| Compound | Symmetry | Method | Magnetic moment per atom [μB/atom] |
|---|---|---|---|
| TaVTe<sub>8</sub> | P422 | PBEsol | 0.04 |